DFT results

When a (001)-oriented surface of tetragonal γ-AlLiO₂ (film 9.4 angstroms in thickness) is calculated with PW91 (remark: doubtful: it includes the strain energy of another functional's geometry), the γ_surf is 1.80 J m-2.

When a (001)-oriented surface of tetragonal scheelite VBiO₄ (I4₁/a) (film 5.8 angstroms in thickness) is calculated with SCAN (remark: doubtful: it includes the strain energy of another functional's geometry), the γ_surf is 0.44 J m-2.